1. interstitial O near the interface of SiO2 on 4H-SiC(11-20), 7.4 Å into the 4H-SiC from interface 2, bonded to 1 C + 2 Si at charge +2, bonded to 4 Si at charge -2: HISS (remark: one site in one model; a metastable level in HSE06; its depth differs with its charge; the same calculation in HSE06 missed its lab check) Fermi level above the 4H-SiC VBM at which charge states -1 and -2 have equal formation energy 1.87 eV